{"formula": "intermetallic VW₃Cr₄", "sg": "No. 123", "xc": "DFT-PBEsol", "stiffness matrix element C33 [GPa]": 521.2, "stiffness matrix element C44 [GPa]": 96.71, "νH": 0.310, "polycrystalline longitudinal sound velocity [km/s]": 5.927, "polycrystalline transverse sound velocity [km/s]": 3.113, "Debye temperature from elastic constants [K]": 439.7}
{"formula": "intermetallic BaAu₃Ga₂", "sg": "No. 191", "case": "Hg_Au defect, 1 in every 18 substituted", "xc": "DFT-PBEsol", "density of electronic states g(E) within roughly 0.4 eV on either side of the Fermi level [states/eV per atom]": 0.427}
{"formula": "In₃Se (indium selenide)", "sg": "No. 166", "xc": "DFT-r2SCAN", "calculated VBM–CBM gap [eV]": 0.00}
{"formula": "intermetallic TaCr₂", "sg": "No. 227", "case": "Mo_Ta defect, 12.5% Mo substitution", "xc": "DFT-PBEsol", "density of electronic states g(E) within roughly 0.4 eV on either side of the Fermi level [states/eV per atom]": 1.116}